Formula  System  Theory  Remark  Result
amorphous HfO2 surface at a coverage of 6.7 OH per nm²  surface O atom (bonded to 2 H and Hf; donating an H bond to O; 0.1 Å below the adsorbate-free surface's top heavy atom) beside reacted SiCl4 (split into Cl3Si (on O) and Cl (on Hf)), coverage 0.84 per nm²  r2SCAN on r2SCAN+rVV10 geometries  one small patch, and a learned potential made the glass; other products may be lower  ground-state Bader charge of O -1.31 e; q_Bader(O) with the core hole (hole charge included) -0.94 e
amorphous InGaZnO4 generated with a cooling rate of 3 K/ps  O atom (bonded to 1 Ga and 2 Zn at 1.81 to 2.04 Å), defect-free, quenched sample 5  r2SCAN with semicore states  such values missed their lab check; a learned potential made the glass  ¹⁷O quadrupolar coupling constant C_Q 4.36 MHz
(101) facet of SiO2 (α-cristobalite) terminated by NH2 at an areal density of 4.9 nm⁻²  band of the symmetric N-H stretch of NH2 bonded to Hf and Si (one mode per cell) at the reacting site after the step N-H* + HfCl4 → N-HfCl3* + HCl, 1.6 nm² cell  rev-vdW-DF2  not checked against measurements; one of several forms of this termination; the product may have lower forms  IR intensity per cell with the field normal to the surface 0.3 km/mol
clean (0001) facet of Ru  reaction HfCp2Me2 → C12H15Hf* + H* (by C-H scission; HfCp2Me2 = bis(cyclopentadienyl)dimethylhafnium) at a full inhibitor layer of pyridine (bound by pyridine → pyridine*; 2.5 per nm²), less one molecule per cell,, 1.57 nm² cell  r2SCAN+rVV10  -  length of the reacting C–H bond in the transition-state structure 1.42 angstrom; length of the reacting H–Ru bond in the transition-state structure 1.68 angstrom; length of the reacting C–Ru bond in the transition-state structure 2.10 angstrom